At the GFN1-xTB (tight binding) level, CoNi2Si6 in Immm (+2% uniaxial strain along [100]) shows a cell volume per atom of 14.5 Å³ per atom.
At the PBEsol level, AlMn3C in #221 (non-spin-polarized) shows a cell volume per atom of 10.4 Å³ per atom.